First-principles data

Task: estimate the r2SCAN molecular dynamics result for one impact of a neutral 50 eV Ar atom on AlN(0001) with three of every four top Al atoms bonded to NH2 and the fourth to NH3 (normal incidence, trajectory passing 0.88 Å from a H atom 0.5 Å above the top and 0.77 Å from a H atom 0.3 Å above the top, slab at 0 K, depth measured down from the host's highest atom, negative above it) (remark: one trajectory, not a mean).
Answer: nearest-neighbor distance of the projectile at t = 0.8 fs 3.02 Å, nearest-neighbor distance of the projectile at t = 5 fs 2.41 Å, nearest-neighbor distance of the projectile at t = 9.2 fs 1.86 Å, nearest-neighbor distance of the projectile at t = 13.5 fs 1.61 Å, nearest-neighbor distance of the projectile at t = 14.4 fs 1.55 Å and nearest-neighbor distance of the projectile at t = 19.3 fs 1.51 Å

Q: What does r2SCAN molecular dynamics give for one impact of a neutral 25 eV O atom on clean β-Si3N4 (0001) surface after reconstruction (normal impact, in-plane distance from the aim point 1.78 Å for N (depth 0.8 Å) and 0.46 Å for Si (depth 1.9 Å), sample at 0 K, depths referenced to the topmost host atom, negative outward) (remark: one trajectory, not a mean)?
A: The nearest-neighbor distance of the projectile at t = 0.5 fs is 3.02 Å, the nearest-neighbor distance of the projectile at t = 4.1 fs is 2.53 Å, the nearest-neighbor distance of the projectile at t = 7.7 fs is 2.13 Å, the nearest-neighbor distance of the projectile at t = 11.3 fs is 1.69 Å, the nearest-neighbor distance of the projectile at t = 15.6 fs is 1.12 Å and the nearest-neighbor distance of the projectile at t = 16.2 fs is 1.11 Å.

Task: estimate the r2SCAN molecular dynamics result for one impact of a neutral 50 eV Ar atom on bare (0001) surface of α-quartz SiO2, closed by siloxane bridges (normally incident, aimed 1.66 Å from a top-layer O atom and 1.59 Å from one 0.2 Å deep, substrate temperature 0 K, depths relative to the highest substrate atom, negative above it) (remark: one trajectory, not a mean).
Answer: nearest-neighbor distance of the projectile at t = 28.4 fs 2.34 Å, nearest-neighbor distance of the projectile at t = 33.5 fs 2.38 Å, nearest-neighbor distance of the projectile at t = 44.2 fs 1.64 Å, nearest-neighbor distance of the projectile at t = 51.6 fs 1.78 Å, nearest-neighbor distance of the projectile at t = 177.1 fs 2.22 Å and nearest-neighbor distance of the projectile at t = 382.2 fs 2.39 Å

Q: What does r2SCAN molecular dynamics give for one impact of a neutral 5 eV Cl atom on m-HfO2(-111) fluorinated to 18.3 F atoms/nm² (vertical incidence, aimed 0.1 Å from the highest Hf, line passing 0.54 Å from an F at z = +1.8 Å and 0.10 Å from an Hf at z = 0 (z up from the top), slab 0 K, depth below the host's top atom, negative above) (remark: one trajectory, not a mean)?
A: The nearest-neighbor distance of the projectile at t = 1.3 fs is 3.23 Å, the nearest-neighbor distance of the projectile at t = 13.3 fs is 2.60 Å, the nearest-neighbor distance of the projectile at t = 25.4 fs is 2.00 Å, the nearest-neighbor distance of the projectile at t = 35.6 fs is 1.75 Å, the nearest-neighbor distance of the projectile at t = 42.8 fs is 1.88 Å and the nearest-neighbor distance of the projectile at t = 72 fs is 2.70 Å.

Q: What does r2SCAN molecular dynamics give for one impact of a neutral 25 eV Ar atom on Al(111) without adsorbates (at normal incidence, aiming point 0.1 Å from the highest Al atom, line of incidence 0.10 Å from surface Al and 1.54 Å from Al at a depth of 2.5 Å, substrate at 0 K, depths relative to the highest substrate atom, positive into the substrate) (remark: one trajectory, not a mean)?
A: The nearest-neighbor distance of the projectile at t = 1.2 fs is 3.87 Å, the nearest-neighbor distance of the projectile at t = 7.1 fs is 3.22 Å, the nearest-neighbor distance of the projectile at t = 13 fs is 2.58 Å, the nearest-neighbor distance of the projectile at t = 19.1 fs is 1.95 Å, the nearest-neighbor distance of the projectile at t = 26 fs is 1.51 Å and the nearest-neighbor distance of the projectile at t = 27.5 fs is 1.53 Å.